Calculated properties

- Ti3NbC2N2 [R-3m], spin-orbit: if heavy: r²SCAN with the coupling to phonons linear specific heat coefficient γ_el (r2SCAN, incl. any SOC correction) 11.53 mJ/(mol K²)